We ran B3LYP-D4/C-PCM on TS2, oxidation of Ga-As by H2O2 in water, cluster Ga(OH)2(H2O)-AsH2 (model of GaAs) (1 further explicit water, etchant at 1 mol/L, multistep oxidation; at this point: 3 H transfers) and found that its Ga–As(leaving group) distance is 2.449 Å and its imaginary-mode frequency νi (magnitude) is 1092 cm^-1.